Simulation summary

[PET-MAD-S 1.6 (machine-learned potential)] CaMg2CdTeSe3 (Immm, orthorhombic) (remark: doubtful: the cell and its end members may not have kept one structure): formation energy referenced to the I4/mmm phases of CaMg2CdSe4 and CaMg2CdTe4 = 38.16 meV atom⁻¹
[PBEsol+D3(BJ)] Ga2Al2Te3Se3 (P1, triclinic): computed band gap = 0.57 eV
[HSE06] In4Al2P2Sb3As (Pm, monoclinic): computed band gap = 0.67 eV
[PBEsol] Sc2AuAg3 (P4mm, tetragonal), silver-site indium (In_Ag) (next to 5 Ag and 5 Sc), substituted fraction x = 1/12: energy of substitution = -0.10 eV
[HSE06] Mo3NiB3 (Cmcm, orthorhombic): density of states within about 0.4 eV of the Fermi energy = 0.271 states/eV per atom
[r2SCAN+SOC] BaMgAuGa2 (100) (Imm2, orthorhombic), 6.7 Å thick film: surface energy σ = 0.87 J m-2
[PET-OMat-S (machine-learned potential)] Ru3Ir (P63/mmc, hexagonal): atomic volume = 13.9 Å³ per atom
[rVV10] Zr2Se3Te (Cm, monoclinic), isolated sheet, 1L: density of states within about 0.2 eV of the Fermi energy = 0.157 states/eV per atom
[r2SCAN] Y2Sc2AlN5 (100) (C2/m, monoclinic), 4.7 Å thick film: surface energy σ = 3.13 J m-2
[TM] Sr2PdAg3Zn4 (P-4m2), Hg substituting for Zn (site 1 of 3), 12.5% Hg: density of states within about 0.4 eV of the Fermi energy = 0.464 states/eV per atom
[PBEsol] MgFe2 (Fd-3m, cubic), magnesium-site lead (Pb_Mg), substituted fraction x = 1/8: energy of substitution = 0.81 eV
[PBEsol] ScRhGe (Pnma, orthorhombic), scandium-site hafnium (Hf_Sc), substituted fraction x = 1/8: density of states within about 0.4 eV of the Fermi energy = 0.498 states/eV per atom